DFT results

compound & space group & theory & shortest center-to-vertex distance in the Ga coordination polyhedron [Å] & largest Ga–ligand distance in the first coordination shell [Å] \\
\hline
monoclinic Ga$_8$GeO$_4$Si$_3$ & C2, #5 & r2SCAN & 2.070 & 2.084 \\
monoclinic Br$_2$GaI & C2/m, #12 & r2SCAN+D3(BJ) & 2.274 & 2.476 \\
β-Ga$_2$Se$_3$ & Cc, #9 & r2SCAN & 2.337 & 2.470 \\
monoclinic AgCuGa$_2$W$_4$ & Pm, #6 & r2SCAN & 2.605 & 3.175 \\